DFT results

crystal	system	functional	remark	result
single germanium vacancy near the boundary between SiO₂ and (001) Si₀.₅Ge₀.₅ pseudomorphically strained to silicon	3.3 Å into Si₀.₅Ge₀.₅ from interface 2, local environment 2 Ge + 2 Si	HSE06 hybrid DFT	one site in one model; one charge is only metastable; not converged with the cell's size; this method missed its lab check	ε(+1/0) − E_VBM, Si₀.₅Ge₀.₅ -0.14 eV; E_C − E_t (+1/0, Si₀.₅Ge₀.₅) 0.87 eV; (+1/0) charge transition level above the a-SiO₂ VBM 4.55 eV; depth of the (+1/0) defect level below the conduction band edge of amorphous SiO₂ 2.92 eV
H at an interstitial site near the interface between HfO₂/SiO₂ and strained Si₀.₅Ge₀.₅(001) (in-plane lattice parameter of Si)	0.6 Å into the amorphous SiO2 from interface 1, the upper (001) face of Si0.5Ge0.5 against SiO2, bonded to 1 Ge + 1 Si at charge +1, bonded to 1 Si at charge -1	HSE06 hybrid DFT	one site in one model; its rebonding leaves an atom further out short of a bond; its depth differs with its charge; this method missed its lab check	ε(+1/0) − E_VBM, Si₀.₅Ge₀.₅ 0.28 eV; E_C − E_t (+1/0, Si₀.₅Ge₀.₅) 0.46 eV; (+1/0) charge transition level above the a-SiO₂ VBM 4.72 eV; depth of the (+1/0) defect level below the conduction band edge of amorphous SiO₂ 2.75 eV; (+1/0) charge transition level above the a-HfO₂ VBM 3.98 eV; depth of the (+1/0) defect level below the conduction band edge of amorphous HfO₂ 1.57 eV